Q: What does r²SCAN give for iodine on the arsenic site in ordered Ga<sub>0.875</sub>Al<sub>0.125</sub>As (F-43m) (site 16e of an ordered alloy, neighbours 1×Al and 3×Ga, ⟨d⟩ = 2.45 Å)?
A: The Bader charge of the I atom (defect charge +2) is -0.53 e and the Bader charge of the I atom (defect charge 0) is -0.58 e.